Within an optimally tuned hybrid (PBE-based, with a spin-orbit correction), Pd<sub>2</sub>SeI<sub>2</sub> in P4<sub>1</sub>2<sub>1</sub>2 is found to have a calculated optimally tuned hybrid-functional separation between the lowest direct gap and the fundamental gap of 0.10 eV. Cd<sub>3</sub>Ge<sub>3</sub>Mo<sub>2</sub>O<sub>12</sub> in Ia-3d was studied in r2SCAN+U, where its total magnetic moment per atom equals 0.0 μB per atom. ordered In<sub>1.5</sub>Al<sub>0.5</sub>TiSe<sub>5</sub> in Cm was studied in r2SCAN+rVV10, where its bulk modulus B equals 44 GPa. Within r2SCAN, Ca2BiTaO6 in P21 is found to have a cell volume per atom of 14 A^3/atom.